| crystal | symmetry | functional | result | experimental value |
|---|---|---|---|---|
| HgGa2Se4 (mercury gallium selenide) | I-42m, tetragonal | HSEsol | V/N 24.9 Å^3/atom | - |
| cubic Laves phase HfCo2 | - | r2SCAN | bulk elastic modulus 184 GPa | bulk modulus = 167 GPa |
| EuCuBeSi2 | I-4m2, tetragonal | r2SCAN | shear modulus of elasticity 71.8 GPa; Young's modulus E 173 GPa | - |
| CsLuSn2Se6 | P1, triclinic | HSEsol | total magnetic moment per atom 0.00 Bohr magnetons per atom | - |